First-principles data

Task: estimate the r²SCAN shifted to the HSE06 gap result for monoclinic CsRuS2O8 (space group C2/m, no. 12).
Answer: principal refractive index at 589 nm (20° from a) 1.71, refractive index at 589 nm at 13° to the c axis 1.76 and b-axis refractive index at 589 nm 1.87

Q: What does r²SCAN+U give for trigonal Mo3YLiO8 (space group P3m1, no. 156)?
A: The largest on-site spin moment (sphere-integrated) is 1.09 μ_B.

Q: What does r²SCAN give for tetragonal FeMnCaP2 (space group I-4m2, no. 119)?
A: The shortest Fe–P bond length is 2.32 Å, the shortest Mn–P bond length is 2.32 Å and the shortest Ca–P bond length is 3.13 Å.

Task: estimate the r²SCAN result for hexagonal PdNdSb (space group P6_3/mmc, no. 194).
Answer: Sb 5p PDOS per atom integrated over occupied states 3.8 and centroid of the occupied Sb 5p PDOS (EF = 0) -3.30 eV

Task: estimate the r²SCAN result for tetragonal Pd2TiHf (space group P4/mmm, no. 123).
Answer: E_f -0.57 eV atom⁻¹

Task: estimate the r²SCAN result for orthorhombic Zn5Pt4Y2 (space group Fmmm, no. 69).
Answer: yttrium 4d density of states at the Fermi energy per eV per yttrium atom 0.76, platinum 5d density of states at the Fermi energy per eV per platinum atom 0.13 and zinc 3d density of states at the Fermi energy per eV per zinc atom 0.009

Q: What does r²SCAN give for SrYIr4 (space group F-43m)?
A: The L* (CIELAB colour) is 87, the CIELAB red-green coordinate a* is -1, the CIELAB b* is 5 and the C* (CIELAB color) is 5.

Task: estimate the r²SCAN+U result for V2O3F (space group Amm2).
Answer: cell volume per atom 10.5 Å^3/atom

Q: What does r²SCAN+rVV10 give for monoclinic UPm2Rb2S6 (space group C2/m, no. 12)?
A: The Rb 4p PDOS per atom integrated over occupied states is 6.0, the DOS-weighted average of E − E_VBM over occupied Rb 4p states is -11.14 eV, the Pm 5d PDOS per atom integrated over occupied states is 1.8, the U 6d PDOS per atom integrated over occupied states is 2.3, the U 5f PDOS per atom integrated over occupied states is 2.8 and the DOS-weighted average of E − E_VBM over occupied U 5f states is -0.71 eV.

Task: estimate the r²SCAN result for inverse Heusler CoMn2Si.
Answer: real relative permittivity (n² − k²) at 633 nm 16 and ε″(633 nm) 20

Task: estimate the r²SCAN result for orthorhombic Al3GaY2 (space group Pmm2, no. 25).
Answer: yttrium 4d density of states at the Fermi energy per eV per yttrium atom 0.64, gallium 4s density of states at the Fermi energy per eV per gallium atom 0.020, gallium 4p density of states at the Fermi energy per eV per gallium atom 0.21 and aluminum 3p density of states at the Fermi energy per eV per aluminum atom 0.20

Task: estimate the r²SCAN result for tetragonal Ga2ZnPd4Ni (space group P4/mmm, no. 123).
Answer: Ni 3d PDOS per atom integrated over occupied states 8.9, centroid of the occupied Ni 3d PDOS (EF = 0) -1.13 eV, Pd 4d PDOS per atom integrated over occupied states 9.4, centroid of the occupied Pd 4d PDOS (EF = 0) -3.61 eV, Zn 3d PDOS per atom integrated over occupied states 10 and centroid of the occupied Zn 3d PDOS (EF = 0) -7.78 eV

Q: What does r²SCAN give for W2RhIr (space group Pmm2)?
A: The ε″ (interband, 0.5 eV) is 27, the ε″ (interband, 0.75 eV) is 22, the ε″ (interband, 1 eV) is 25, the ε″ (interband, 1.25 eV) is 26, the ε″ (interband, 1.5 eV) is 28 and the ε″ (interband, 2 eV) is 19.

Q: What does r²SCAN give for tetragonal Co2YAs2 (space group I4/mmm, no. 139)?
A: The ε″ (interband, 3 eV) is 11 and the ε″ (interband, 5 eV) is 10.

Task: estimate the r²SCAN result for rhombohedral Ni9MoMg2 (space group R3m, no. 160).
Answer: first-neighbor distance r(Ni–Ni) 2.41 Å, shortest Mo–Ni bond length 2.52 Å and shortest Mg–Ni bond length 2.55 Å

Task: estimate the r²SCAN result for monoclinic InZn3Ca2 (space group Cm, no. 8).
Answer: modulus of elasticity in shear 30.2 GPa, elastic modulus 75.2 GPa, Poisson ratio 0.24, crystallographic density Dx 4.86 g/cm3, inverse volume compressibility 48.7 GPa and AU 0.40